First-principles data

TaNbPd in P4/nmm by HISS -> computed VBM–CBM gap 0.00 eV
Mo2GaC in C2/m by GGA-PBEsol (remark: doubtful: it relaxed to a cell whose proportions differ from the given one's by over 8%) -> E_f -0.11 eV atom⁻¹